Simulation summary

PBEsol gives Cs2GeF2Cl4 (I4/mmm) (remark: doubtful) a mh* (harmonic average over directions) of 1.522 m₀. r2SCAN gives a (010) thin film of calcium zirconium oxide (CaZrO3) (≈10-Å-thick layer with the outermost Ca substituted by Sr, indices in the ordered crystal's lattice basis) a VBM depth below vacuum of 2.46 eV. r2SCAN gives In3Au6Bi2Sb (Cm) an average nearest-neighbor distance around Sb (CN = 7) of 2.958 Å and an average nearest-neighbor distance around Bi (CN = 7) of 3.046 Å. PBEsol predicts that a (110) thin film of La3Zn2Al (approximately 13 Å thick, with Ga on the outermost Al sites) has an average DOS within approximately ±0.2 eV of the Fermi level of 0.905 states/eV per atom. HSE06 predicts that the (101) surface of La3Cr2N6 (I4/mmm) (7.5 Å film) (remark: doubtful: it includes the strain energy of another functional's geometry) has a γ_surf of 0.83 J m-2. HSE06 gives Zr substituting for Nb in NbAu2 (I4/mmm) (1 in 9) a ΔE_sub of -1.13 eV. PBEsol gives a (010) slab of CdZn2O3 (Cc) (15.1 Å slab) a γ_surf of 0.95 J m-2. PET-MAD-S 1.6 (machine-learned potential) gives TiWB2 (Amm2) a formation energy of -0.84 eV atom⁻¹. PBEsol predicts that a neutral Cu-site vacancy (v_{Cu}) in V2PdCu (P4/mmm) (32-atom supercell, referenced to the pure elements) has an E_f of 2.04 eV. r2SCAN predicts that a (100) slab of lithium ozonide (LiO3) (Imm2) (6.8 Å slab) has an average DOS within approximately ±0.2 eV of the Fermi level of 0.409 states/eV per atom. HSE06 gives a P dopant on an O site (P_{O}) in CaCuO2 (P4/mmm) (1-in-16 replacement) a ΔE_sub of 5.63 eV. DD-PBE0 gives MgZnSi2P4 (I-4) a calculated widest DOS gap near the Fermi level EF of 1.947 eV and a calculated ε(lowest unoccupied) − ε(highest occupied) of 1.947 eV.